DFT results

According to LAK on r²SCAN geometries, a Ga atom (neighbours O at 1.83, 1.92, 1.92 and 2.12 Å; nearest metal In at 2.94 Å; 1.5 Å from the defect) at an O vacancy (charge +1; the missing O was bonded to 2 Ga and 1 Zn; nearest metals Ga at 1.5 Å, Ga at 1.6 Å, Zn at 3.0 Å, Zn at 3.1 Å and Zn at 3.5 Å) in amorphous multicomponent oxide with In, Ga and Zn cations in a mole ratio of 1:3:6 (remark: a learned potential made the glass; this form is never the stable one in HSE06) has an integrated s spin density within the atom's PAW sphere of 0.032 electrons, a p-projected spin density integrated over the atomic PAW sphere of 0.031 electrons and a d contribution to the atomic spin moment inside the PAW sphere of 0.011 electrons.

According to DFT-PBEsol, Al substituting for Ni at the Σ3 (112)[1-10] symmetric tilt grain boundary in NiAl with the CsCl structure (antisite atoms at a planar density of 1 per 0.80 nm²) (remark: not checked against measurements) has a Rice-Wang change in reversible work of separation per antisite atom (negative if embrittling), antisite atom at its energetically preferred site on either cleaved surface of -1.31 eV.

According to DD-r²SCAN, B_Si-C_N in beta-silicon nitride [P6_3/m, #176] (most stable configuration of each charge state) (remark: the supercell may bias an open shell's anisotropy; not checked against measurements) has a minimum principal component of the elastic dipole tensor, charge state +1, Fermi level at the valence band maximum (positive for expansion) of -25.8 eV, an elastic dipole P_mid (intermediate eigenvalue, positive for outward expansion of the crystal), charge +1, EF = VBM of 2.9 eV and a maximum principal elastic dipole, charge +1, EF − E_VBM = 0 (positive for expansion) of 9.0 eV.

At the HSE06-D3(BJ)//r²SCAN+rVV10 level, the reaction [CHO2]* + MoCl5 → Cl* + [CHO2]MoCl4 at a full inhibitor layer of HCOOH (bound by HCOOH + OH* → CHO2* + H2O; 4.1 per nm²) on a-SiO2 (4.1 OH/nm²) (1.45 nm² periodic slab model) (remark: not checked against measurements; an unconfirmed saddle; one patch of a glass that a learned potential made; the slab has a lower form) shows an ETS relative to the separated reactants of 0.30 eV and an energy barrier with respect to the adsorbed state of 1.26 eV.

At the transition-state theory with Eckart tunneling on ωB97M-V//ωB97X-D3(BJ) level, the gas-phase reaction Hf(CH3O)(MeCp)2(CH3) + HOSiH2OSiH2OH → Hf(OSiH2OSiH2OH)(MeCp)2(CH3) + CH3OH (second reactant: a molecular model of a pair of neighbouring silanols; surface modeled: silica) (remark: not checked against measurements; a proton relay through the neighboring OH wasn't searched, and can be far lower; overstated, as the saddle lies below the reactants) shows a log10 of the per-collision reaction probability at 100 °C in the high-pressure limit of -5.7, a log10 of the per-collision reaction probability at 200 °C in the high-pressure limit of -6.4, a log10 of the per-collision reaction probability at 300 °C in the high-pressure limit of -6.8 and a log10 of the per-collision reaction probability at 400 °C in the high-pressure limit of -7.1.

At the HSE06-D3(BJ)//r²SCAN+rVV10 level, the reaction O-H* + O-SiH2Cl* → (O)2SiH2* + HCl (later ligand exchange; following O-H* + SiH2Cl2 → O-SiH2Cl* + HCl; the grafted Si is bonded to one O of the surface) on Si(100)-(2×1), with one OH and one H on each dimer, and every OH on the same side of the row (1.18 nm² cell) (remark: r2SCAN+rVV10 missed its lab check on barriers) shows an activation energy of 1.13 eV and an activation energy of the reverse reaction starting from the adsorbed products of 0.81 eV.

According to a collision-limit estimate on ωB97M-V//PBE0-D3(BJ), the gas-phase reaction [Zr(NCO)4]2 → 2 Zr(NCO)4 (remark: not checked against measurements) has a log10 k∞ (s⁻¹), upper bound, 200 °C of 7.3, a log10 k∞ (s⁻¹), upper bound, 300 °C of 9.3 and a log10 k∞ (s⁻¹), upper bound, 400 °C of 10.6.

At the r²SCAN-D4//PBE0-D3(BJ) level, the gas-phase reaction SiBr3Cl → SiBr3 + Cl (remark: not checked against measurements) shows a 298 K enthalpy of reaction of 423.4 kJ/mol.